Calculated properties

compound & space group & theory & net magnetization [Bohr magnetons per atom] \\
\hline
ScTcC2 & P63/mmc & r2SCAN & 0.00 \\
TaLi₆Te₄I₃ & No. 146 & PBE0 & 0.00 \\
monocalcium gallate & No. 62 & PBEsol & 0.00 \\
Si3P4 & C2/m & r2SCAN & 0.00 \\
LiTi2N3 & Cmcm & r2SCAN & 0.00 \\
ordered Cd₀.₂₅Zn₀.₇₅Sb₂ & No. 5 & r2SCAN & 0.00 \\
KGeB3 & Cmcm & r2SCAN & 0.00 \\
Al₄CoMg & No. 51 & r2SCAN & 0.00 \\
phosphorus(III) fluoride & No. 8 & r²SCAN+rVV10 & 0.00 \\
Te₇S₂ & No. 164 & r²SCAN+rVV10 & 0.00 \\
LuScAl2O6 & Pmc21 & r²SCANh & 0.00 \\
Te₂Se & No. 5 & r2SCAN & 0.00 \\
1T-titanium(IV) telluride & No. 164 & r²SCAN+rVV10 & 0.00 \\
B₇O₃N₅ & No. 160 & r2SCAN & 0.00 \\
Zr₃Ca₂O₈ & No. 12 & r2SCAN & 0.00 \\
Bi₂CdYBaLi₅Sb₂ & No. 156 & r²SCANh & 0.00 \\